Calculated properties

Compound & Space group & Theory & Result \\
\hline
Li2CePaTe4 & P2/m & r2SCAN+rVV10 & Te 5s electron count per atom (filled states) 1.7; mean energy of the filled tellurium 5s states measured from the Fermi level -11.59 eV; Te 5p electron count per atom (filled states) 4.6; mean energy of the filled tellurium 5p states measured from the Fermi level -3.23 eV \\
triclinic C6H6LaNO8S & P-1 & r2SCAN+rVV10 & N 2p electron count per atom (filled states) 2.6; band center ε_2p − E_VBM of occupied N states -6.91 eV; H 1s electron count per atom (filled states) 0.6; band center ε_1s − E_VBM of occupied H states -6.20 eV; La 5d electron count per atom (filled states) 1.1; band center ε_5d − E_VBM of occupied La states -4.18 eV \\
orthorhombic CaBiMn2O6 & Pmn21 & r2SCAN+U & Bi 6s electron count per atom (filled states) 1.8; mean energy of the filled bismuth 6s states measured from the Fermi level -9.13 eV; Bi 6p electron count per atom (filled states) 1.2; mean energy of the filled bismuth 6p states measured from the Fermi level -4.81 eV; Mn 3d electron count per atom (filled states) 4.9; mean energy of the filled manganese 3d states measured from the Fermi level -4.57 eV \\
Ca3AgAu6Ge4 & Imm2 & r2SCAN meta-GGA & optical dielectric constant (real part, 633 nm) -1.6; ε2 at 633 nm 21 \\
monoclinic Ni6RhGe & C2/m & r2SCAN meta-GGA & plasma energy ħω_p 4.49 eV; √⟨v_F²⟩ 2.88 ×10⁵ m/s; ρ0λ product 9.66 ×10⁻¹⁶ Ω m²; min. plasma freq. 4.11 eV; highest plasma frequency ωp in any direction 4.71 eV; ρλ product along the best axis 8.89 ×10⁻¹⁶ Ω m² \\
orthorhombic KPbInF6 & Imma & HSE06 hybrid DFT & calculated minimum vertical gap between the valence and conduction bands 5.14 eV; calculated E_gap with SO coupling 4.88 eV; calculated minimum direct band gap with spin-orbit coupling 4.91 eV \\
monoclinic KCuF4 & P21/c & HSE06 hybrid DFT & calculated bandgap 3.6 eV \\
orthorhombic Ca3AgSn2 & Pnma & r2SCAN meta-GGA & mean Ca Bader volume 16.3 Å3; mean Ag Bader volume 28.0 Å3; mean Sn Bader volume 47.1 Å3 \\
trigonal Sr2MgNiSn6 & P-3m1 & r2SCAN meta-GGA & modulus of the magnesium nuclear quadrupole coupling e²Qq/h 0.252 MHz; Mg NQR frequency ν_NQR (highest line) 0.075 MHz; EFG Vzz (Ni) -1.10 ×10²¹ V/m²; Ni-site field-gradient asymmetry parameter 0.00; modulus of the nickel nuclear quadrupole coupling e²Qq/h 4.32 MHz; Ni NQR frequency ν_NQR (highest line) 2.16 MHz \\
hexagonal TaCoAl & P-62m & r2SCAN meta-GGA & shear elastic modulus 103 GPa; modulus of elasticity in tension 264 GPa; Poisson's coefficient ν 0.28; crystallographic density Dx 10.4 g/cc; hydrostatic bulk modulus 198 GPa; Ranganathan–Ostoja-Starzewski anisotropy index 0.36 \\
orthorhombic Sr2MnHfSe5 & Cmc21 & r2SCAN+rVV10 shifted to the HSE06 gap & calculated absorption threshold measured from the band-gap energy 0.34 eV; direct optical absorption onset E_onset at 10 μm⁻¹ 2.55 eV; direct absorption coefficient at 589 nm 1.3 per μm; ideal PCE at 0.5 μm absorber thickness (direct transitions only) 20.2 % \\
tetragonal FeAlO4 & I41md & r2SCAN+U & Fe 3d projected DOS at the Fermi level (states/eV per Fe atom) 0.17; Al 3p projected DOS at the Fermi level (states/eV per Al atom) 0.004; O 2p projected DOS at the Fermi level (states/eV per O atom) 0.17 \\